DFT results

The band of the bend of SiH bonded to three Si (mixed with the bend of H bonded to Ge and Si; 2 modes per cell) at the reacting site after the step GeH3* → GeH* + H2(g) (at two bonded surface atoms (Si-GeH3 and Si-H)) on Si(110) slab with H atoms on the remaining surface sites (1.3 nm² per periodic cell) was studied in r2SCAN+rVV10 (remark: not checked against measurements; this method's intensities are noisy on Si and Ge, and weak ones by twofold or more; the product may have lower forms), where its infrared intensity (per cell, field normal to the surface) equals 1.6 km/mol.

Within r2SCAN+rVV10, the band of the rock of CH3 bonded to Si (2 modes per cell) at the reacting site after the step O-H* + SiMe2(NMe2)2 → O-SiMe(NMe2)2* + CH4 on amorphous SiO2 with 4.1 OH per nm² (1.5 nm² cell) (remark: not checked against measurements; one small patch, and a learned potential made the glass; the product may have lower forms) is found to have an infrared intensity (per cell, field normal to the surface) of 7.0 km/mol.